Simulation summary

H2InF5 [P1, triclinic] was studied in rVV10 (remark: doubtful), where its hole mass (harmonic mean over directions) equals 7.662 m_e.
zirconium palladium antimonide (Zr3Pd4Sb4) [I-42m, tetragonal] was studied in MS1 (remark: doubtful), where its hole mass (harmonic mean over directions) equals 0.589 m_e.
Within DFT-LDA, beta-SrCN2 is found to have a hole mass (harmonic mean over directions) of 0.862 m_e.
KBrI2 [P63/mmc, hexagonal] was studied in r²SCAN (remark: doubtful), where its hole mass (harmonic mean over directions) equals 1.773 m_e.
LaAuO [P4/nmm] was studied in r²SCAN, where its hole mass (harmonic mean over directions) equals 0.541 m_e.
calcium thorium bromide (CaThBr6) [C2/m, monoclinic] was studied in HSE06+D3(BJ), where its hole mass (harmonic mean over directions) equals 1.727 m_e, its shear modulus (Hill average) equals 10.09 GPa, its Young's modulus (Hill average) equals 25.78 GPa, its highest zone-centre vibration of the computed cell equals 228.5 cm⁻¹ and its Poisson's ratio (Hill average) equals 0.277.
Within GGA-PBEsol, Ag3NbS2Te2 [C2, monoclinic] (remark: doubtful: the gap is so narrow that the bands may be inverted) is found to have a hole mass (harmonic mean over directions) of 0.652 m_e.
Within HSE, the Ti-Rh-Cu-Sn compound TiRhCuSn [F-43m, cubic] (remark: doubtful: the gap is so narrow that the bands may be inverted) is found to have a hole mass (harmonic mean over directions) of 0.603 m_e.